At the PET-OMAD-S (machine-learned potential) level, orthorhombic Ti2VC3 (Immm) shows a formation energy of -0.82 eV/atom.
According to HSE06@PBE, monoclinic SiGe (Pm) (+2% biaxial strain in the (001) plane) has a theoretical band gap of 0.56 eV. When Si0.5Ge0.5 (alloy, amorphous) is measured, the optical gap is 1.45 eV (film, hydrogenated a-Si,Ge:H, about 50 at.% Ge, glow discharge, Tauc plot).
According to HSE06@PBE, H4MgZnO4 (C2/m) (+1.5% uniaxial strain along [010], other dimensions held) has a theoretical band gap of 4.94 eV.
At the DFT (PBEsol) level, orthorhombic RuMo3Si8 (Cmmm) shows a volume of 15.0 Å³/atom.